Calculated properties

## pair of neutral Ru atoms in vacuum, lowest-energy state found, zero impact parameter, as a function of c.m. collision energy
scalar-relativistic MP2 results
remark: not checked against measurements; less sure, as one determinant describes the pair poorly
closest-approach distance at 3000 eV: 0.4877 Å

## isolated neutral K–Se atom pair, lowest-energy state found, zero impact parameter, as a function of c.m. collision energy
scalar-relativistic PBE0 results
remark: not checked against measurements
closest-approach distance at 1000 eV: 0.531 Å
closest-approach distance at 3000 eV: 0.3601 Å

## isolated neutral H–Kr atom pair, lowest-energy state found, zero impact parameter, as a function of c.m. collision energy
scalar-relativistic ωB97M-V results
remark: not checked against measurements
closest-approach distance at 1000 eV: 0.1728 Å
closest-approach distance at 3000 eV: 0.0903 Å

## isolated neutral He–Ir atom pair, lowest-energy state found, zero impact parameter, as a function of c.m. collision energy
scalar-relativistic MP2 results
remark: not checked against measurements
closest-approach distance at 300 eV: 0.4737 Å
closest-approach distance at 1000 eV: 0.3012 Å
closest-approach distance at 3000 eV: 0.1847 Å